Simulation summary

We ran DFT-r2SCAN on SrAu2Ga2 in P4/nmm and found that its calculated band gap is 0.00 eV.
When monoclinic Sn<sub>6</sub>S<sub>5</sub> in C2/m (+1.6% uniaxial deformation along [001]) is calculated with DFT-HSE06, the calculated band gap is 0.00 eV.
When orthorhombic Sr<sub>2</sub>PtO<sub>4</sub> in Cmmm is calculated with DFT-PBEsol, the bulk modulus is 98 GPa.
We ran B3LYP on monoclinic SnGeSSe in P2<sub>1</sub>/m and found that its calculated smallest direct gap is 2.155 eV.
When orthorhombic AgCu<sub>3</sub>Al<sub>8</sub> in C222 is calculated with DFT-r2SCAN, the volume is 15.1 Å³ per atom.
When D019 WCo<sub>3</sub> in P6<sub>3</sub>/mmc (biaxial ε<sub>∥</sub> = +0.8%, (10-10) plane) is calculated with DFT-HSE06, the net magnetic moment is 0.64 μB per atom.
When BaLa2Pt in R-3m is calculated with TM, the volume is 39.7 Å³ per atom.
We ran r2SCAN+D3(BJ) on Ti2Sn3S2Se8 in P3m1 and found that its calculated band gap is 0.25 eV.
When C2H6Hg in P21/c (+1.12% shear strain between [001] and [010]) is calculated with r2SCAN+D3(BJ), the energy relative to the unstrained cell is 0.023 meV/atom and the shear stress is 0.073 GPa.
We ran DFT-r2SCAN on rhombohedral Cd<sub>2</sub>AlIn<sub>3</sub>O<sub>8</sub> in R-3m and found that its formation energy is -1.92 eV per atom.
We ran DFT-PBEsol on cubic CrBiO<sub>3</sub> in Pm-3m (remark: not the ground state; without LO-TO splitting) and found that its highest zone-center phonon frequency is 576 cm⁻¹.
When trigonal MgHfF<sub>6</sub> in P-31c is calculated with SevenNet-0 (machine-learned potential), the formation energy is -3.71 eV per atom.
When cubic Co<sub>21</sub>Ga<sub>2</sub>B<sub>6</sub> in Fm-3m (pressure: 8 GPa) is calculated with DFT-r2SCAN, the density of states within about 0.4 eV of the Fermi level is 0.904 states/eV per atom, the spin polarisation near the Fermi level is -59.60 % and the largest spin moment on one atom is 2.014 μB.
When orthorhombic RbCuMgS<sub>2</sub> in Cmme is calculated with DFT-PBEsol, the formation energy is -1.02 eV per atom.
When orthorhombic Ta<sub>2</sub>RuPt in Cmmm is calculated with DFT-r2SCAN, the longest distance from Pt to its first shell of neighbours is 2.921 Å.
We ran DFT-PBEsol on TaNb5Mo6 in Immm and found that its formation energy is -0.14 eV per atom.